| Crystal | Symmetry | System | Theory | Remark | Effective mass of electrons [m_0] | expt. |
|---|---|---|---|---|---|---|
| TiHfPb₂O₆ | Fm3̄m | +2% biaxial strain in the (001) plane | DFT-r2SCAN | doubtful | 0.94 | - |
| MoSSe | P6₃mc | -0.8% uniaxial strain along [1-100] | PBE+D3(BJ) | doubtful | 0.53 | - |
| AlGa₂ScO₆ | R3 | - | DFT (LDA) | - | 0.36 | - |
| MoZrLi₂O₆ | R3 | +1.5% shear strain between [11-20] and [0001] | DFT-PBE | doubtful | 1.63 | - |
| Si₅GeN₈ | Pm | -2.4% biaxial strain in the (100) plane | DFT-PBEsol | - | 0.87 | - |
| NaSbO₃ | P4/mbm | - | DFT-r2SCAN | - | 0.36 | - |
| Bi₂Te₃ | - | ultrathin sheet, +3% uniaxial strain along a shortest lattice vector | DFT-PBEsol | - | 0.09 | - |
| Cd3ZnSe4 | P3m1 | - | PW91 | - | 0.07 | - |
| Ba2SrTi3O9 | Pmm2 | - | DFT-PBE | - | 0.65 | - |
| InBN₂ | P3m1 | - | WC | - | 0.18 | - |
| high tridymite (SiO₂) | - | -3% biaxial strain in the (11-20) plane, other dimensions held | DFT-PBE | - | 0.61 | SiO2 (amorphous): electron mass = 0.5 m_e (film, tunnelling effective mass, thermally grown thin oxide, Fowler-Nordheim tunnelling) |
| AlB₂N₃ | Cmc2₁ | +1.6% biaxial strain in the (010) plane | DFT-PBE | - | 0.93 | - |